Calculated properties

| formula | space group | case | method | remark | result |
|---|---|---|---|---|---|
| monoclinic InAl2N2As | Cm | neutral antisite N on the As sublattice (next to 3 Al and 1 In), 36-atom cell, from the pure elements | HSE06 | doubtful: it includes the strain energy of another functional's geometry | E_f -1.79 eV |
| cubic barium osmium antimonide BaOs4Sb12 | Im-3 | - | vdW-DF | - | DOS near EF (about ±0.4 eV) 0.739 states/eV per atom |
| rhombohedral intermetallic Au2Sn3 | R-3c | - | PET-MAD-S 1.6 (machine-learned potential) | - | formation enthalpy -0.06 eV/atom |
| L12 TaIr3 | - | Pt replacing Ir, 1 in 24 | MS-B86bl | doubtful: it includes the strain energy of another functional's geometry | substitution energy -0.02 eV |
| hexagonal calcium nickel boride CaNi4B | P6/mmm | Ga replacing B, 1 in 6 | r²SCAN+SOC | - | substitution energy 1.26 eV |
| monoclinic ordered PbSn3Se2.5S1.5 | Cm | - | r²SCAN+rVV10 | - | formation enthalpy -0.53 eV/atom |
| cubic cesium vanadium chloride CsVCl6(110) slab | F-43m | 17.7 Å film | PBEsol | - | electron affinity 6.23 eV |
| orthorhombic intermetallic ScCoSn4 | Fmmm | neutral H interstitial defect, 24-atom cell, from the pure elements | HSE06 | doubtful: it includes the strain energy of another functional's geometry | E_f 0.29 eV |
| tetragonal calcium strontium iron oxide Ca2SrFeO6 | I4/m | - | HSE06 | doubtful: the run may have ended in a false, metastable or unconverged electronic or spin state | maximum local spin moment 2.928 Bohr magnetons |
| tetragonal intermetallic LaScIn(001) slab | P4/nmm | 7.8 Å film | LDA | doubtful | DOS near EF (about ±0.2 eV) 1.388 states/eV per atom |
| Pt3Cu2Al3 | P4mm | neutral Cu vacancy (next to 4 Al and 8 Pt), 32-atom cell | r²SCAN+rVV10 | - | DOS near EF (about ±0.4 eV) 0.351 states/eV per atom |
| tetragonal barium iridium germanide BaIrGe3 | I4mm | Si replacing Ge (4-fold site), 1 in 15 | HSEsol | - | DOS near EF (about ±0.4 eV) 0.323 states/eV per atom |
| tetragonal ordered Hf0.8Zr0.2C(110) slab | I4/mmm | 4.6 Å film | PBEsol | - | DOS near EF (about ±0.2 eV) 0.149 states/eV per atom |
| MgNi2Al | Fm-3m | (110) surface, 8.3 Å film | BLYP | - | DOS near EF (about ±0.2 eV) 0.470 states/eV per atom |
| BaMnP2Se8 | P-3 | (10-10) surface, 10.5 Å film | r²SCAN+rVV10 | - | maximum local spin moment 3.486 Bohr magnetons |
| monoclinic intermetallic Mg6Pt5Ag(001) slab | P2/m | 6.8 Å film | PBEsol | - | workfunction 4.33 eV |